DFT results

With PBEsol, we obtain for Ba2Bi2O7 [C2/m] a photon energy at which the absorption coefficient reaches 10 μm⁻¹ of 1.634 eV, a R(589 nm) of 18.76 %, an optical constant n at 589 nm of 2.146, a k (589 nm) of 0.818, an optical constant n at 193 nm of 2.203 and a k (193 nm) of 0.609.